DFT results

- aminated m-HfO$_{2}$(001) surface with bridging NH$_{2}$ and bridging OH coverages of 3.8 and 3.8 nm⁻², respectively, surface Hf atom (bonded to 6 O; 1.7 Å below the adsorbate-free surface's top heavy atom) beside adsorbed atomic O, coverage 0.95 per nm²: HSE06 ΔSCF on r²SCAN+rVV10 geometries (remark: its lab check passed, but had no case like this; the surface is metastable, as it has a lower form; at best metastable, as a reacted form is lower; a bond of the surface opens; less sure for a transition metal in a compound) core-level Hf 4f7/2 binding-energy shift (relative to the substrate's own line) 0.12 eV